We ran r2SCAN+rVV10 on an orthorhombic SrPrCuSe3(101) slab (Pnma, #62) (remark: 4f levels left out) and found that its VBM depth below vacuum is 4.90 eV.